Calculated properties

Q: What does PBEsol on HSE06 geometries give for the complex formed by substitutional Si on the Hf site and substitutional Ta on the Hf site (Si<sub>Hf</sub>–Ta<sub>Hf</sub>) in monoclinic HfO<sub>2</sub> (charge 0, spin 1/2, about C1 symmetry, nucleus: O with 1 Si at 1.67 Å and 2 Hf at 2.13 to 2.18 Å, 1.67 Å from the atom with the most spin)?
A: The isotropic ¹⁷O hyperfine coupling a is -65.2 MHz, the axial ¹⁷O hyperfine coupling b (A∥ = a + 2b) is -8.33 MHz, the quadrupole coupling eQVzz/h of ¹⁷O is -3.11 MHz and the net spin on the atom (in its Voronoi cell) is 0.055 electrons.